AMSET without the carriers' screening of phonons (r2SCAN's bands fitted to HSE06's, with spin-orbit coupling) predicts that Al2TeSe4 (I4/m) has an AMSET-calculated electron mobility μ_e at 300 K of 26 cm2/V·s, an AMSET-calculated power factor (PF) at 300 K, maximised over electron concentration of 7.2 μW/(cm K²), a Seebeck coefficient calculated with AMSET at 300 K and an electron concentration of 10¹⁹ cm⁻³ of -261 μV K⁻¹, a zT_max (n-type, 300 K, assumed κ_lat) of 0.14, an AMSET electron mobility along the second-best axis at 300 K of 30 cm2/V·s and an electron POP scattering rate at 300 K (undoped crystal) of 74.7 per ps.